First-principles data

Task: estimate the transition-state theory on RPBE with r²SCAN+rVV10's prefactor result for a lone Fe ad-atom on Cu(100) (remark: the same calculation in r2SCAN+rVV10 missed its lab check on barriers).
Answer: hop frequency per pathway in the easiest direction at 25 °C 6400 s⁻¹, hop frequency per pathway in the easiest direction at 100 °C 380000 s⁻¹, hop frequency per pathway in the easiest direction at 250 °C 4e+07 s⁻¹ and hop frequency per pathway in the easiest direction at 400 °C 5.4e+08 s⁻¹

Q: What does transition-state theory on r²SCAN+rVV10 with PBEsol's prefactor give for an isolated W adatom on Ru(0001) with 25% Cr in the top layer (remark: not checked against measurements; the added element's arrangement is assumed)?
A: The hop frequency per pathway in the easiest direction at 25 °C is 7.2e-09 s⁻¹, the hop frequency per pathway in the easiest direction at 100 °C is 9.7e-05 s⁻¹, the hop frequency per pathway in the easiest direction at 250 °C is 4.9 s⁻¹ and the hop frequency per pathway in the easiest direction at 400 °C is 2000 s⁻¹.

Task: estimate the transition-state theory on r²SCAN+rVV10 result for a lone Ag adatom on 1.5% biaxially compressed Pt(111) (remark: not checked against measurements; the program warned about an electronic state; only a scale, as the barrier is under 3 kT).
Answer: hop frequency per pathway in the easiest direction at 250 °C 1.2e+11 s⁻¹ and hop frequency per pathway in the easiest direction at 400 °C 2.1e+11 s⁻¹

Task: estimate the transition-state theory on RPBE with r²SCAN+rVV10's prefactor result for a lone Os ad-atom on Rh(100) (remark: the same calculation in r2SCAN+rVV10 missed its lab check on barriers).
Answer: hop frequency per pathway in the easiest direction at 25 °C 1.8e-10 s⁻¹, hop frequency per pathway in the easiest direction at 100 °C 5e-06 s⁻¹, hop frequency per pathway in the easiest direction at 250 °C 0.60 s⁻¹ and hop frequency per pathway in the easiest direction at 400 °C 390 s⁻¹